DFT results

ZrWO4 in P2/c / r²SCAN+rVV10 / largest atomic magnetic moment: 0.75 μB / saturation magnetisation μ_0M_s: 0.00 T / energy change from FM to the most stable non-FM ordering: -6 meV per magnetic atom
Ca₃AgAl₃Ge₂ in P-62m, #189 / r²SCAN+rVV10 / mean atomic volume: 23 Å3/atom